Simulation summary

Formula, Symmetry, System, Functional, Remark, Result
bare Co(0001) versus amorphous HfO2 with 6.7 OH per nm², -, "initial uptake of MoO2Cl2 after the inhibitor 3-hexyne (100 Pa; a layer with a one-molecule gap in each cell wherever it stays), precursor at 10 Pa", transition-state theory on r²SCAN+rVV10 (no better than guessing on published processes), "this method missed its lab check on sticking probabilities; first steps on ideal surfaces, not a film's selectivity; one patch of a glass that a learned potential made; this approach missed its lab check on selectivity; uptake on Co(0001) may be too high", log10[uptake rate on Co(0001) / uptake rate on HfO₂] at 250 °C 0.0; log10[uptake rate on Co(0001) / uptake rate on HfO₂] at 400 °C 0.0
tantalum silicide (Ta₂Si), I4/mcm, Ta vacancy defect, DFT (r2SCAN), this method missed its lab check on diffusion in compounds, "migration barrier in the basal plane 3.07 eV; sum of defect formation energy and basal-plane migration barrier, stoichiometric crystal at 300 °C 5.81 eV; migration energy along the c axis 3.07 eV; activation enthalpy for diffusion parallel to c, ΔHf + ΔHm, at stoichiometry and 300 °C 5.81 eV"
"tetragonal (P42/nmc) ZrO2 with Al on 3.12% of the cation sites, Gd on 3.12% of the cation sites and compensating vacancies on 1.56% of the O sites", -, "stress-free, one quasi-random Zr30AlGdO63 cell", r²SCAN+rVV10, this method missed its lab check, average clamped static dielectric constant 41.9; smallest principal component of the clamped static dielectric tensor 19.8; intermediate principal static dielectric constant at constant strain 50.1; highest principal component of the static clamped-strain permittivity 55.9
gaseous TiH2F2, -, name: difluorodihydridotitanium, ωB97X-D3(BJ), -, central atom–ligand distance d(Ti–H) 1.678 Å; central atom–ligand distance d(Ti–F) 1.743 Å; angle between two Ti–F bonds 116 degrees; F–Ti–H valence angle 108 degrees; angle between two Ti–H bonds 107 degrees
CH₃C(O)₂CHC(CH₂)O adsorbed on the Rh(211) surface, -, -, rev-vdW-DF2, this method missed its lab check, E_f [CH₄(g)/H₂O(g)/H₂(g) reference] 4.60 eV
zinc blende GaN with Sr on 8.33% of the cation sites and Ti on 8.33% of the cation sites, -, "stress-free, one quasi-random Ga40Sr4Ti4N48 cell", r²SCAN+rVV10, not checked against measurements, a-axis length 4.580 Å
isolated Ru adatom on Cu(111) with 25% Al in the top layer, -, -, DFT (PBEsol), the same calculation in r2SCAN+rVV10 missed its lab check on metal adatoms; functionals disagree on its spin; the added element's arrangement is assumed, "adatom adsorption energy, E_ads = E(slab+atom) − E(slab) − E(atom) -4.491 eV"
fluorinated m-ZrO₂(-111) with 18.0 F/nm², -, "reaction Zr(C2H5)4* → Zr vacancy + Zr(C2H5)4(g) at a top Zr atom (originally bonded to already come out onto the surface, 6.4 Å from its site, and has 6 F), surface: rebuilt, cell area: 1.33 nm²", ωB97M-V//r²SCAN+rVV10, "not checked against measurements; includes a rearrangement of the surface; the surface has many rebuilt forms, and lower ones may exist; the surface is metastable, as it has a lower form", energy to desorb the etch product 2.09 eV